{"formula": "AlGa₃As₂Sb₂", "sg": "Cmm2, No. 35", "xc": "TASK", "harmonic average of the effective mass of holes over crystal directions [m0]": 0.146}
{"formula": "PbVO₂", "sg": "R-3m, No. 166", "case": "uniaxially strained by +2% along [11-20]", "xc": "PBEsol+DMFT", "theoretical bandgap energy [eV]": 0.00}
{"formula": "beta-bismuth tetratitanate", "case": "-1% (001) biaxial strain", "xc": "PET-OMat-S (machine-learned potential)", "lowest zone-center optical phonon frequency (negative if imaginary) [cm^-1]": 17.62}
{"formula": "Al₅In₂As₄P₃", "sg": "R3m, No. 160", "xc": "PBE0+SOC", "theoretical bandgap energy [eV]": 2.13}